Computed values

crystal	system	method	remark	result
(11-20) surface of AlN, otherwise clean	reaction H2O(g) + H* → OH* + H2(g) (exchange with a surface group; the molecule's H atom bonds to the surface group's H atom, and the rest of the molecule stays on the surface) at a surface Al atom, cell area 1.07 nm²	r2SCAN+rVV10	its k-points omit Γ, so the gap may be too wide	computed gap of the thin slab with its surface states (before the step) 3.43 eV; computed gap of the thin slab with its surface states (after the step, with any gaseous product gone) 2.88 eV
(101) face of α-cristobalite (SiO2) bearing 4.9 single silanols (≡Si–OH) per square nanometre	reaction O-B(OEt)2* + H2O → O-B(OH)(OEt)* + EtOH (co-reactant's ligand exchange; following O-H* + B(OEt)3 → O-B(OEt)2* + EtOH; the grafted B is bonded to one O of the surface), cell area 1.63 nm²	r2SCAN+rVV10	-	computed gap of the thin slab with its surface states (before the step) 5.99 eV; computed gap of the thin slab with its surface states (at the transition state) 5.44 eV; computed gap of the thin slab with its surface states (after the step, with any gaseous product gone) 6.32 eV